Simulation summary

formula; symmetry; case; functional; remark; result
CaSb2SrZn; Cmc21; -; r²SCAN+rVV10; -; "rms displacement of Sr along the a axis at 298 K 0.105 Å; rms displacement of Sr along the b axis at 298 K 0.100 Å; rms displacement of Sr along c at 298 K 0.155 Å; rms displacement of Ca along the a axis at 298 K 0.098 Å; rms displacement of Ca along the b axis at 298 K 0.117 Å; rms displacement of Ca along c at 298 K 0.095 Å"
Y3GeO7; C2221; -; r2SCAN meta-GGA; -; "energy above the convex hull 92 meV atom⁻¹; cohesive energy (E_coh) 6.38 eV/atom; density 5.41 g/cc"
GeS; P21/m; at 300 K; r²SCAN+rVV10; -; "median group speed of heat-carrying modes in the direction of best heat conduction 2.0 km/s; median τ of heat-carrying phonons along the κ_max direction 6.4 ps"
Pt5SbY; P4/mmm; -; PBEsol + SOC; -; "plasma energy ħω_p 2.3 eV; v_F,rms 0.56 ×10⁶ m/s; N_↑(E_F) + N_↓(E_F) 0.11 per eV per atom; electron–phonon coupling constant λ 0.09; λ_tr 0.10; phonon energy ħω where cumulative λ_tr(ω) reaches λ_tr/2 10 meV"
AgCo2F6; P-1; at 300 K; r²SCAN+U; -; "3rd-order/2nd-order force ratio in percent for thermal displacements with classical statistics 25; four-phonon scattering as a percentage of all scattering of heat-carrying phonons 10; percent of lattice heat conduction due to interband phonon tunneling 13"
O9P2Te2; Cc; -; r2SCAN meta-GGA; signs depend on the cell's orientation; "r53 Pockels coefficient 0.28 pm/V; r11 Pockels coefficient 0.18 pm/V; r42 Pockels coefficient 0.12 pm/V; r13 Pockels coefficient -0.07 pm/V"
RbAg3S2; C2/m; -; r²SCAN + SOC; The undoped crystal's own electrons and holes change the coefficient by 10 μV/K or more up to 10¹⁸ per cm³ at 600 K and up to 10¹⁹ at 900 K, and the second set's often at heavier doping and lower temperature too. Those values, of which some even have their sign reversed, hang on the gap, and on giving electrons and holes the same relaxation time. r2SCAN usually makes a gap too narrow. HSE06 gives these bands a gap of 1.15 eV; "intrinsic thermopower along the third most conductive direction at room temperature -881 μV/K; intrinsic thermopower along the third most conductive direction at 600 K -454 μV/K; intrinsic thermopower along the third most conductive direction at 900 K -309 μV/K"
monoclinic InO4Ta; -; -; r2SCAN meta-GGA; -; "coefficient of thermal expansion (CTE) in the a direction at room temperature 5.2 ppm/°C; coefficient of linear thermal expansion (CLTE) parallel to b at room temperature 3.5 ppm/°C; linear thermal expansion coefficient along the c axis at room temperature 3.6 ppm/°C"